[r2SCAN molecular dynamics] hydroxylated MgO(111), with 13.1 bridging OH per nm², recoil ejection of Mg from the surface, one trajectory with 22.13 eV imparted along the outward normal to Mg lying 2.02 Å below the uppermost atom and held to the surface by 6 Mg-O bonds, 0.91 nm² surface cell at 0 K: magnesium height increase Δh at 33.73 fs = 3.56 angstrom, magnesium height increase Δh at 40.17 fs = 4.04 angstrom, magnesium height increase Δh at 48.38 fs = 4.57 angstrom, magnesium height increase Δh at 55.83 fs = 5.01 angstrom, magnesium height increase Δh at 66.33 fs = 5.58 angstrom, magnesium height increase Δh at 75.33 fs = 6.02 angstrom